First-principles data

Q: What does HSE06 give for triclinic CsSbO(OH)4 [P-1]?
A: The calculated least direct gap is 5.48 eV, the calculated band gap with spin-orbit coupling is 5.43 eV and the calculated least direct gap with spin-orbit coupling is 5.49 eV.